Calculated properties

InGaZnO4 in the amorphous state, Ga atom (bonded to 4 O; 3.00 Å from the defect) at interstitial H (charge +1; as a hydroxyl; nearest metals Ga at 2.4 Å, Zn at 2.5 Å, Zn at 2.7 Å, Zn at 2.8 Å and Ga at 3.0 Å) by LAK on r2SCAN geometries (remark: such values missed their lab check; a learned potential made the glass) → ⁷¹Ga quadrupole coupling constant (C_Q) 22.3 MHz